compound	symmetry	system	theory	remark	calculated band-gap energy [eV]
ordered CdS0.2Se0.2Te0.6	R3m	fixed Hg5SSeTe3 cell	PBEsol	doubtful: the gap is so narrow that the bands may be crossed or inverted	0.1
PtMo3Ti4	Pmmm	-	HISS	-	0.0
BaSr3O4	Pm-3m	-	mBJ	-	4.1
Ge3C	C2/m	-	HSEsol	-	0.0